α-La2S3: theory against experiment

### Density
| source | value | notes |
|---|---|---|
| experiment | 4.9 g/cm³ | α, pycnometry |
| experiment | 5 g/cm³ | orthorhombic |
| DFT-LDA | 5.271 g/cm³ | calculated |
| DFT (PBE) | 4.92 g/cm³ | calculated |
| r2SCAN+D4 | 4.97 g/cm³ | calculated |
| HSE06 hybrid DFT | 4.97 g/cm³ | calculated |
| r2SCAN+rVV10 | 4.98 g/cm³ | calculated |
| HSE06+D3 | 5.2 g/cm³ | calculated |
| r2SCAN meta-GGA | 4.91 g/cm³ | calculated |